Computed values

With r2SCAN, we obtain for Pb2SnMg2Se5 (I4mm) a computed smallest direct gap of 0.806 eV.